Y8SbTe4Se3 in R-3m, neutral Y vacancy (next to 3 Se and 3 Te), 32-atom cell, from the pure elements / PBEsol / defect formation energy 1.29 eV
IrAg2Zn5 in C2/m, neutral N interstitial, 32-atom cell, from the pure elements / vdW-DF-cx (remark: doubtful: it includes the strain energy of another functional's geometry) / defect formation energy 1.06 eV
InAl2As3 in P3m1, #156, neutral Al vacancy (site 4 of 4), 36-site supercell, all Δμ = 0 relative to the elemental phases / PBEsol (remark: doubtful) / defect formation energy 2.87 eV
Sr3ZnN in Pm-3m, #221, neutral Zn vacancy, 35-site supercell, all Δμ = 0 relative to the elemental phases / PET-OMat-S (machine-learned potential) / defect formation energy 0.47 eV
YNi12 in I4/mmm, neutral H interstitial, 26-atom cell, from the pure elements / r2SCAN / defect formation energy -0.26 eV
RbKSe5 in Cm, #8, neutral Se vacancy (5-fold site), 28-site supercell, all Δμ = 0 relative to the elemental phases / LDA (remark: doubtful: it includes the strain energy of another functional's geometry) / defect formation energy 0.93 eV
CsMg4PAs2 in P4/mmm, #123, neutral native P interstitial, 32-site supercell, all Δμ = 0 relative to the elemental phases / PBEsol / defect formation energy 1.61 eV
α-quartz SiO2 in P3_121, #152, neutral Si vacancy, 27-atom simulation cell, O-rich chemical potentials / PBEsol / defect formation energy 7.69 eV
β-CsBiS2, neutral Cs vacancy, 32-site supercell, all Δμ = 0 relative to the elemental phases / MACE-MPA-0+D3(BJ) (machine-learned potential) / defect formation energy 2.93 eV
MgLaAgSi2 in I-4m2, neutral Si-on-Mg antisite, 25-atom cell, from the pure elements / PBEsol / defect formation energy 0.90 eV
TiTaSb in I4/mmm, #139, neutral Ta-on-Ti antisite, 30-site supercell, all Δμ = 0 relative to the elemental phases / r2SCAN / defect formation energy 1.12 eV
ZrSSe in Pmn2_1, #31, neutral S vacancy (site 2 of 2), 24-site supercell, all Δμ = 0 relative to the elemental phases / PET-OMat-S+D3(BJ) (machine-learned potential) / defect formation energy 3.76 eV
Pd3AgCu2 in P4/mmm, neutral Ag-on-Cu antisite, 24-atom cell, from the pure elements / HSE06 (remark: doubtful: it includes the strain energy of another functional's geometry) / defect formation energy 0.61 eV
ordered Mg0.2Cd0.2Zn0.6O in Cm, #8, neutral O vacancy (site 5 of 5), 30-site supercell, all Δμ = 0 relative to the elemental phases / r2SCAN / defect formation energy 3.44 eV
Y3Sc2InN6 in P4mm, #99, neutral Y-on-In antisite, 48-site supercell, all Δμ = 0 relative to the elemental phases / PET-OMat-S (machine-learned potential) / defect formation energy -4.15 eV
ordered Ba0.0625Sr0.9375 in P4/mmm, #123, neutral Sr vacancy (site 3 of 7), 32-atom simulation cell, Sr-rich chemical potentials / r2SCAN / defect formation energy 1.17 eV